First-principles data

Calculations on In4BaAs2 (space group R-3m) (on the lattice of Li4BaAs2) with PBEsol yield a density of states within about 0.2 eV of the Fermi level of 0.661 states/eV per atom.